DFT results

crystal	symmetry	system	theory	remark	result
a-InZnO (In:Zn = 5:1)	-	O atom (neighbours In at 2.07 Å (which has 5 O), In at 2.10 Å (5 O), In at 2.12 Å (6 O), Zn at 2.19 Å (4 O)), defect-free quenched configuration #4, spectral broadening 1 eV, measured ZnO peak used as the energy calibration standard	r2SCAN with half a core hole	not checked against measurements; a learned potential made the glass	O K-edge XANES peak height (absolute cross section, peak 1 of 3) 1.01 Mb; peak absorption cross section at the oxygen K edge (2nd peak out of 3) 0.69 Mb; σ_peak (O K-edge XAS, peak 3 of 3) 0.46 Mb
isolated Mg adatom on a 1T-ZrS2 monolayer	-	-	transition-state theory on PBEsol with r2SCAN+rVV10's prefactor	the same calculation in r2SCAN+rVV10 missed its lab check on barriers	per-path rate constant for hopping in the lowest-barrier direction at 25 °C 61 s⁻¹; per-path rate constant for hopping in the lowest-barrier direction at 100 °C 10000 s⁻¹; per-path rate constant for hopping in the lowest-barrier direction at 250 °C 3.3e+06 s⁻¹; per-path rate constant for hopping in the lowest-barrier direction at 400 °C 8.3e+07 s⁻¹
monoclinic HfO2	P21/c	Os on Hf's site, charge +1, spin 3/2, about C1 symmetry, nucleus: O with 1 Os at 2.05 Å and 3 Hf at 2.18 to 2.33 Å, 2.05 Å from the atom with the most spin	HSE	-	¹⁷O A-tensor eigenvalue of smallest magnitude 1.63 MHz; ¹⁷O principal hyperfine coupling constant (middle by magnitude) -5.53 MHz; ¹⁷O principal hyperfine coupling constant (largest in magnitude) -8.17 MHz; core contribution to the ¹⁷O Fermi contact term 3.00 MHz
nitrogen substituting for oxygen near the interface of amorphous Al2O3 on amorphous In3GaZn2O8	-	d = 5.3 Å from interface 1 into a-Al2O3, local coordination 4 × Al	r²SCAN	one site in one model; the same calculation in HSE06 missed its lab check	disproportionation energy U_eff for 2 D^q → D^(q+1) + D^(q−1), q = 0 0.77 eV
Mg adatom at a close-packed W(110) step	-	-	GGA-PBEsol	the same calculation in r2SCAN+rVV10 missed its lab check on barriers	diffusion barrier for hops on the terrace above the step 0.244 eV; ledge diffusion barrier, hopping at the foot of the step 0.268 eV; step-descent barrier by hopping, from the upper step edge 0.578 eV; E_ES (hopping), descent saddle relative to terrace saddle 0.430 eV
a-SiO2 surface at a coverage of 4.1 OH/nm²	-	band of the Si-O stretch of OH bonded to Si (mixed with the bend of OH bonded to Si; motion of the slab's own bonds; the highest in wavenumber of 3 such; one mode per cell) at the reacting site before the step O-H* + O-SiMe2(NMe2)* → (O)2SiMe2* + HNMe2 (earlier: SiMe2(NMe2)2 binds at O-H and loses NMe2 as HNMe2), simulation cell of 1.5 nm²	rev-vdW-DF2	such values missed their lab check in r2SCAN+rVV10; one small patch, and a learned potential made the glass	harmonic frequency 1036 cm^-1
rutile SnO2	P42/mnm	substitutional aluminum impurity at the tin site neighboring a substitutional niobium impurity at the tin site, ground-state configuration in each charge state	r²SCAN	not checked against measurements	V_rel (q = 0) -10.0 Å3; dE_f/dε for biaxial strain in the (001) plane, tension positive, q = 0 102 meV/%; strain derivative of the defect formation energy under uniaxial tension along [100], charge state 0 20 meV/%
amorphous indium gallium zinc oxide with an atomic ratio of In:Ga:Zn = 2:3:1	-	In atom (with a share of the trapped electrons; neighbours O at 2.17, 2.17, 2.18 and 2.34 Å; nearest metal In at 2.80 Å; 4.26 Å from the defect) at an O vacancy holding one H (charge -1; as H on metal; the missing O was bonded to 3 In and 1 Ga; nearest metals Ga at 2.0 Å, In at 2.3 Å, In at 2.3 Å, In at 2.4 Å and Ga at 2.8 Å)	r²SCAN	a learned potential made the glass; it may ionize in a larger cell; metals trap two of the electrons, and in HSE06 such forms are almost never as stable as charge +1; includes a lasting rearrangement of the glass	defect-induced increase in the s-electron population of the atom's sphere 0.12
the reaction Ni(CH2CHCH2)(Cp)* + O* → Ni(CH2CHCH2)* + cyclo[CH(O)CHCHCHCH]* on Ni(111)	-	-	RPBE//rev-vdW-DF2	the path may rise further; a lower minimum lies just before the saddle; only an estimate, as no saddle converged	energy barrier measured from the isolated adsorbed reactants 0.42 eV
a-GaZnO (Ga:Zn = 1:2)	-	O atom (neighbours Ga at 1.96 Å (which has 4 O), Zn at 2.02 Å (4 O), Ga at 2.07 Å (4 O), Zn at 2.10 Å (4 O); 2.48 Å from the defect) at an O vacancy (charge +2; the missing O was bonded to 1 Ga and 3 Zn; nearest metals Ga at 2.1 Å, Zn at 2.3 Å, Zn at 2.4 Å, Zn at 2.5 Å and Zn at 3.2 Å), broadening width 1 eV, energies corrected to reproduce the experimental peak in ZnO	LAK with a full core hole on r2SCAN geometries	such values missed their lab check; a learned potential made the glass	X-ray absorption onset E_onset at the O K edge (0.25 Mb criterion) 532.28 eV; O K-edge XAS centroid (528–548 eV) 538.27 eV; photon energy of the 1st of 3 absorption maxima at the oxygen K edge 534.3 eV; energy of the 2nd of 3 maxima in the oxygen K-edge X-ray absorption spectrum 536.1 eV; O K-edge photoabsorption peak location (no. 3 of 3) 543.7 eV
clean p(2×2)-reconstructed Ge(100) surface with asymmetric dimers	-	band of the skeletal bend at Ge bonded to three Ge and N (mixed with the motion of the slab's own bonds; skeletal bend at N bonded to two C and Ge; one mode per cell) at the reacting site after the step Hf(NMe2)4 → Hf(NMe2)3* + NMe2*, simulation cell of 1.3 nm²	r2SCAN+rVV10	the product may have lower forms	portion of the band attributable to the stated motion 30 %
TaSi2	P6222	palladium diffusing by the vacancy mechanism, substitutional on the Si site, paired with V_Si	RPBE on r2SCAN geometries	not checked against measurements; activation energies built on it missed their lab check	energy barrier for migration parallel to [001] 0.68 eV; upper bound on the migration barrier for three-dimensional diffusion 1.08 eV; E_saddle,max (solute hops) − E_min (solute–vacancy pair) 0.62 eV